According to rVV10, Sc2GeSb2Te7 (P-3m1) has an E_f of -0.53 eV per atom.
According to r2SCAN, Ir₂BaSi₂ (I4/mmm) has an E_f of -0.90 eV per atom.
At the LDA level, SnCuSc (P6₃mc) (remark: doubtful: it includes the strain energy of another functional's geometry) shows an E_f of -0.61 eV per atom.
According to r²SCAN+rVV10, Al₂Hf₄CB (P3̄m1) (remark: doubtful: it includes the strain energy of another functional's geometry) has an E_f of -0.61 eV per atom.
At the r²SCAN+D3(BJ) level, PtLi₂O₃ (C2/m) shows an E_f of -1.53 eV per atom.
At the HSE06 level, CdPb₃SSe₃ (R3m) (remark: doubtful: it includes the strain energy of another functional's geometry) shows an E_f of -0.59 eV per atom.
According to rVV10, Y2Sc2CSb2 (I4/mmm) has an E_f of -0.90 eV per atom.
At the AM05 level, VB4 (Immm) shows an E_f of -0.34 eV per atom.